compound	symmetry	method	result
GeSiON2	P21	r2SCAN	mean Ge Bader volume 8.2 Å3; mean Si Bader volume 3.1 Å3; mean O Bader volume 18.3 Å3; mean N Bader volume 17.0 Å3
orthorhombic Ag₂MnSiSe₄	Pmn2₁, no. 31	r2SCAN+rVV10	maximum local spin magnetic moment μ_spin within a sphere 4.26 Bohr magnetons; min E(other magnetic orders) − min E(altermagnetic orders) -4.5 meV per magnetic atom
orthorhombic HfCuGaAl	Pmmm, no. 47	r2SCAN	Re εr at 633 nm wavelength 4.3; absorptive part ε2 of the complex permittivity for 633 nm light 18
monoclinic Sc₆GeAs₂Te₃	C2/m, no. 12	r2SCAN	shortest Sc–Ge bond length 2.69 angstrom; shortest Sc–As bond length 2.71 angstrom; shortest Sc–Te bond length 2.98 angstrom
hexagonal AgAu₄Bi	P6/mmm, no. 191	r2SCAN	occupation n_4d per Ag atom 9.9; occupied Ag 4d band centre relative to EF -4.63 eV; occupation n_5d per Au atom 9.8; occupied Au 5d band centre relative to EF -4.27 eV; occupation n_6s per Bi atom 2.0; occupied Bi 6s band centre relative to EF -11.05 eV
CsKU2O7	P4/mmm	r2SCAN	computed minimum direct band gap 1.95 eV; computed band gap including spin-orbit coupling 1.31 eV
FeNi4	Immm	r2SCAN	⟨q_Bader⟩(Fe) 0.41 e; ⟨q_Bader⟩(Ni) -0.10 e
Ba4RhAuZn2	P-6m2	r2SCAN+rVV10	⟨q_Bader⟩(Ba) 0.81 e; ⟨q_Bader⟩(Rh) -1.35 e; ⟨q_Bader⟩(Au) -1.36 e; ⟨q_Bader⟩(Zn) -0.27 e
orthorhombic SrAgGa₂Ge	Imm2, no. 44	r2SCAN	electronic density of states at the Fermi level N(EF) 0.23 per eV per atom
Fe3Pd4Pt	Pmma	r2SCAN	N(EF) with SOC 0.45 per eV per atom
orthorhombic Ti₃Ga₃Al₂	Pmmm, no. 47	r2SCAN	cell volume per atom 15.6 Å^3/atom
Er2Ni2In	Cmmm	r2SCAN	450 nm reflectance 49 %; 550 nm reflectance 52 %; 633 nm reflectance 59 %; 650 nm reflectance 59 %
Sr2AgZn3Sn4	P-4m2	r2SCAN	shortest Zn–Sn bond length 2.61 angstrom; shortest Ag–Sn bond length 2.78 angstrom; shortest Sr–Sn bond length 3.50 angstrom
trigonal Na₃Tl(TeO₃)₂	P3̄, no. 147	r2SCAN	shortest Te–O bond length 1.86 angstrom; shortest Na–O bond length 2.33 angstrom; shortest Tl–O bond length 2.90 angstrom
hexagonal MnPdP	P6̄2m, no. 189	r2SCAN	electric field gradient Vzz at Mn 3.11 ×10²¹ V/m²; asymmetry parameter η of the Mn EFG tensor 0.26; magnitude of the Mn quadrupole coupling constant 24.8 MHz; highest ν_NQR(Mn) 7.35 MHz
orthorhombic Sc₅GeSb₂	Pnma, no. 62	r2SCAN	magnitude of the Sb quadrupole coupling constant 58.9 MHz; highest ν_NQR(Sb) 15.8 MHz
trigonal SrMgIn₂Ga₂	P3̄m1, no. 164	r2SCAN	second-order elastic constant C11 57.6 GPa; second-order elastic constant C12 49.2 GPa; second-order elastic constant C13 21.8 GPa; second-order elastic constant C33 64.8 GPa; second-order elastic constant C44 23.7 GPa; second-order elastic constant C14 5.8 GPa
hexagonal Pd₆AuSb	P6̄m2, no. 187	r2SCAN	unscreened Drude plasma frequency ħω_p 2.96 eV; minimum principal-axis bare plasma energy ħω_p,min 2.75 eV; lowest plasmon energy ħω_pl 21.68 eV; LSPR quality factor −ε′/ε″ (λ = 633 nm) 0.31; solar absorptance of an opaque sample 36 %; luminous transmittance of a 10 nm thick film 25 %
monoclinic RbNp₂SbS₈	Cm, no. 8	r2SCAN+rVV10	magnitude of the spin contribution to the neptunium magnetic moment in the presence of SOC 2.77 Bohr magnetons; total spin mag. moment incl. SO coupling 5.74 μB per formula unit
orthorhombic Y₅Ni₂Al₃	Cmcm, no. 63	r2SCAN	volume-specific absorption cross-section σ_abs/V of a small sphere in H₂O (400–700 nm) 19 μm²/μm³; volume-specific absorption cross-section σ_abs/V of a small sphere in H₂O (700–1350 nm) 6.1 μm²/μm³
monoclinic NaAc₂NbO₆	P2₁/c, no. 14	HSE06	computed minimum direct band gap 5.24 eV; computed band gap including spin-orbit coupling 5.07 eV; computed smallest same-k valence-to-conduction gap with SOC 5.20 eV
orthorhombic Zr₃P₂	Pnma, no. 62	r2SCAN	ρ × λ (worst axis) 39.8 ×10⁻¹⁶ Ω m²
tetragonal Ni₆Pd₂Pt	P4₂/mnm, no. 136	r2SCAN	net spin moment 0.65 μB/atom
rhombohedral La₂YAg₂Al₇	R3̄m, no. 166	r2SCAN	occupation n_4d per Ag atom 9.7; occupied Ag 4d band centre relative to EF -5.87 eV; occupation n_3p per Al atom 2.2; occupied Al 3p band centre relative to EF -3.06 eV